Computed values

Palladium incorporated on the hafnium sublattice (PdHf) in baddeleyite-type HfO$_{2}$ (defect charge of -2) was studied in r2SCAN, where its Bader charge of one O atom 2.0 Å from the defect center (lower value of the 2 types at that distance) equals -1.24 e, its mean net Bader charge of 2 oxygen atoms located 2.0 Å from the center of the defect (algebraically higher of 2 site types there) equals -1.17 e, its Bader partial charge q on one oxygen atom lying 2.1 Å from the defect center equals -1.24 e, its Bader partial charge q on one hafnium atom lying 2.9 Å from the defect center equals 2.63 e, its mean Bader charge on 2 O atoms at 3.0 Å from the defect centre equals -1.25 e and its mean Bader charge on 2 O atoms at 3.1 Å from the defect centre equals -1.30 e.
WSi$_{2}$ thermal ALD with alternating W(CH$_{3}$)$_{6}$ and SiH$_{2}$I$_{2}$ pulses, W(CH$_{3}$)$_{6}$ first, on Si-terminated tetragonal WSi$_{2}$(112) (doses: 10 Pa for 2 s then 100 Pa for 10 s, with 5 s purges) was studied in a mean-field microkinetic model on rev-vdW-DF2 (worse than guessing on published processes) (remark: this model missed its lab check; growth from the precursor alone may be false; the model has no sink for the precursor's carbon, so any that stays limits growth; some by-products' volatility is assumed; saturation is unsure, as dense layers rebuild the surface; no growth of WSi2, with solid C favoured; that may be false, as this functional puts deposition too far uphill; not yet steady), where its net Si deposition per ALD cycle at 200 °C equals 0.0065 atoms/nm² and its net W deposition per ALD cycle at 200 °C equals 0.00 atoms/nm².